Simulation summary

Q: What does r2SCAN+D3(BJ)-ATM give for W5Nb4(100) surface (space group I4/mmm) (film thickness 14.4 Å)?
A: The γ_surf is 4.07 J/m2.

Q: What does DFT (r2SCAN) give for Na2FrSbS4(100) surface (space group I-42m) (film thickness 11.0 Å)?
A: The γ_surf is 0.26 J/m2.

Task: estimate the DFT-PBEsol result for the (010) surface of ScIn2N3 (space group Immm) (7.0 Å film).
Answer: γ_surf 0.95 J/m2

Q: What does hybrid DFT (HSE06) give for ZnAg2CaF8(010) surface (space group C2/m) (film thickness 6.9 Å) (remark: doubtful: it includes the strain energy of another functional's geometry)?
A: The γ_surf is 0.29 J/m2.

Q: What does DFT-PBEsol give for RuGdO4(001) surface (space group P2_1/c) (film thickness 3.6 Å) (remark: not the ground state)?
A: The γ_surf is 0.96 J/m2.

Q: What does MACE-MPA-0 (machine-learned potential) give for InAuPt2La3Mg2(010) surface (space group Amm2) (film thickness 13.2 Å)?
A: The γ_surf is 0.95 J/m2.

Task: estimate the MACE-MPA-0 (machine-learned potential) result for CoS2Cl2(001) surface (space group C2/m) (film thickness 20.9 Å).
Answer: γ_surf 0.18 J/m2

Q: What does r2SCAN+D3(BJ) give for the (110) surface of Ag4CuIn (space group P4/mmm) (8.4 Å film)?
A: The γ_surf is 1.25 J/m2.